DFT results

* CaCd₂As₂ (P3̄m1): G0W0@r2SCAN (with r2SCAN's spin-orbit coupling added) calculated Eg^dir (G0W0+SOC) 1.00 eV, smallest vertical gap minus band gap by single-shot GW including spin-orbit effects 0.00 eV
* K2CeMnO4 (P2/m): r2SCAN+U ρ_calc 4.51 g cm⁻³, ΔE vs. competing phases 50 meV per atom
* Mg₃BiSb (P3m1): DFT-r2SCAN weight loss as magnesium in the first decomposition step 9.0 %
* CuAlTe2 (I-42d): DFT-r2SCAN ρ_calc 5.24 g cm⁻³, ΔE vs. competing phases -35 meV per atom, E_coh 3.43 eV atom⁻¹; vs expt.: density 5.5 g/cm³ (chalcopyrite)